First-principles data

We ran r²SCAN+D4 on (C2HN3Cl2)(Cl2) (P-1) and found that its formation energy is -0.05 eV/atom.
We ran GGA-PBE on LaCuZnP2 (P2_1/c) and found that its calculated Eg is 0.06 eV.
We ran r²SCAN on KBeSi (P-6m2) and found that its volume per atom is 23.7 Å³ per atom.
When Li2SrTiO4 (I-42m) is calculated with HSE, the calculated lowest direct bandgap is 6.60 eV, the ρ_calc is 3.68 g cm⁻³ and the energy above the convex hull of competing phases is 10 meV/atom.
When LiCaBi (F-43m) is calculated with r²SCAN, the ρ_calc is 4.51 g cm⁻³, the energy above the convex hull of competing phases is 106 meV/atom and the crystal binding energy relative to isolated atoms is 2.84 eV/atom.
We ran r²SCAN on GeS2 (germanium disulphide) (I-42d) and found that its ρ_calc is 3.12 g cm⁻³, its energy above the convex hull of competing phases is 7 meV/atom and its crystal binding energy relative to isolated atoms is 3.66 eV/atom. When GeS2 (orthorhombic, Fdd2) is measured, the density is 3.01 g/cm³. When GeS2 (phase not stated) is measured, the cohesive energy is 3.63 eV per atom (heats of formation).
When RaFeO3 (C2/c) is calculated with r²SCAN+U, the magnetization M is 0.00 μ_B/atom.
We ran r²SCAN on ScPtCu (P-62m) and found that its ρ_calc is 10.11 g cm⁻³, its energy above the convex hull of competing phases is 80 meV/atom, its crystal binding energy relative to isolated atoms is 5.33 eV/atom and its density of states at the Fermi energy is 0.54 per eV per atom.